Crystal  Case  Functional  Remark  Activation energy from the adsorbed state [eV]
bare amorphous Al2O3  ligand transfer O* + NbCl5 → O-NbCl4* + Cl*, which hands Cl to a top Al atom (originally bonded to 3 O), 1.11 nm² cell  rev-vdW-DF2//r2SCAN+rVV10  not checked against measurements; a higher saddle may lie on the way; a ligand has nearly transferred in the adsorbed state; one patch of a glass that a learned potential made  0.77